Simulation summary

r2SCAN gives interstitial Be in wurtzite GaN (P63mc) (in its lowest form at each charge) (remark: not checked against measurements) a V_rel (q = +2, E_F = VBM) of 7.6 Å^3, a trace of the relaxation volume tensor for q = +2, E_F at the CBM of 19.0 Å^3, a strain derivative of the defect formation energy, dE_f/dε, for biaxial tension in the (001) plane, q = +2, E_F at the VBM of -142 meV/% and a first derivative of the defect formation energy with respect to tensile strain, [100] uniaxial stress, q = +2, Fermi level pinned at the top of the valence band of -48 meV/%.